Simulation summary

[r2SCAN meta-GGA] Zn2Ga3AlO8 (space group R-3m), +3% biaxial strain in the (0001) plane, other dimensions held: static dielectric constant ε0 = 12
[r2SCAN meta-GGA] Sr2Mg2Au2Si3Ge (space group C2): lowest optical-branch frequency at the BZ center (negative for an imaginary mode) = 58.29 cm-1
[DFT-LDA] YAlCO (space group R-3m): CBM effective mass = 0.38 mₑ
[HSE03] Ga4NAs3 (space group Amm2): electronic DOS in a window of about ±0.2 eV centered on the Fermi energy = 0.077 states/eV per atom